Calculated properties

Task: estimate the RPBE on rescaled r2SCAN geometries result for the F_Mo–N_i pair (with F off-center) in Mo [#229] (supercell: 108 sites, separation: 2.76 Å, shared host neighbors: 2, Mo neighbors: 5 for F, 4 for N) (remark: not checked against measurements; may include binding to the vacancy beside F; the interaction reaches far, so further shells and periodic images may matter).
Answer: E_bind (> 0 attractive, < 0 repulsive) 0.284 eV